MgBe2S3 (Cc) by G0W0 from r²SCAN -> calculated least direct gap by G0W0 with spin-orbit coupling 5.20 eV, calculated excess of the least direct gap over the band gap by G0W0 with spin-orbit coupling 0.28 eV
Ti$_2$FeNiAs$_2$ (I$\bar{4}$2d, #122) by r2SCAN -> formation energy -0.77 eV/atom
CaHfNi2Sb2 (P-4m2), temperature: 300 by r2SCAN -> lattice thermal conductivity along c at 300 K by the Boltzmann equation in r2SCAN 5.03 W/(m K)
Ti2PTe2 (R-3m) by HSE06+D3 -> volume 20.0 Å³/atom
Mn$_5$Ni (Amm2, #38) by r²SCAN+DMFT at 600 K with a fixed double counting, paramagnetic, with an assumed rate for phonons -> resistivity at 600 K by DMFT 130 μΩ cm, Seebeck coefficient at 600 K by DMFT -1 μV/K
AgIr$_3$O$_8$(201) surface (Cmmm, #65) by r2SCAN -> surface energy 1.25 J/m2
Ca$_2$AgNi$_2$V$_3$O$_{12}$ (I4$_1$/acd, #142) by r²SCAN+U -> formation energy -2.32 eV/atom
KNbTe$_2$ (P6$_3$/mmc, #194) by r2SCAN -> electronic permittivity by r2SCAN 12.65
CsPbSb (P6$_3$mc, #186) by r²SCAN+rVV10 -> volume 42.5 Å³/atom
ordered Sr$_2$Ge$_{0.5}$Si$_{0.5}$B$_2$O$_7$ (P1, #1) by G0W0 from r²SCAN (with r²SCAN's spin-orbit coupling added) -> calculated least direct gap by G0W0 with spin-orbit coupling 7.46 eV, calculated excess of the least direct gap over the band gap by G0W0 with spin-orbit coupling 0.08 eV
LiCa$_2$Ge$_6$ (Amm2, #38) by r2SCAN -> volume 20.6 Å³/atom
Ag$_3$Au$_2$ (I4/mmm, #139) by r²SCAN+rVV10 -> volume 17.0 Å³/atom
InZrSe$_3$ (R$\bar{3}$, #148) by r2SCAN -> formation energy -1.12 eV/atom
TlBiS2 (R-3m), (0001) surface by r²SCAN+rVV10 -> ionization energy 4.38 eV
InGaTe$_5$ (I$\bar{4}$, #82) by r2SCAN -> calculated band gap 1.33 eV
Na$_3$Li$_2$Cu$_3$Ti$_4$O$_{12}$ (C2/m, #12) by r²SCAN+U -> volume 11.0 Å³/atom